Simulation summary

crystal  symmetry  method  root-mean-square Fermi speed ⟨v_F²⟩^(1/2) [10⁵ m/s]  plasma energy along the a direction [eV]  ħω_p,b [eV]  plasma frequency for light polarized along c [eV]
RuYSi  P4/nmm  r²SCAN  3.86  3.46  3.46  3.45